Computed values

DFT-r2SCAN predicts that Al8Cu4Ag4Te15S(121) surface in P1 has a γ_surf of 0.4 J/m2.
DFT-r2SCAN gives Zr4Zn2O in C2/m an E_f of -1.0 eV per atom.
learned potential, on a structure that it relaxed and DFT didn't gives Al2Ir3Ta(001) surface in P4/mmm a ML-potential ΔE_ads(CO) on the ML-relaxed, not DFT-relaxed, structure of -1.52 eV.
DFT-r2SCAN gives Hf23PdN12 in Pmm2 (no spin) a cell volume per atom of 15 Å3/atom.
DFT-r2SCAN predicts that Sc2W3O12 in Pbcn has an electronic part of the relative permittivity at the r²SCAN level of 3.01.
r²SCAN+rVV10 gives In2Rb4Te5 in P-1 a B_0 of 15 GPa.
r²SCAN+rVV10 predicts that InCaBr3(021) surface in Cmcm has a γ_surf of 0.3 J/m2.
DFT-r2SCAN gives the (11-20) surface of Hf2Sn in P63/mmc (remark: on (11−20), with the saddle 0.53 eV below the gas) a r2SCAN H2O(g) dissociative chemisorption barrier of 0.00 eV.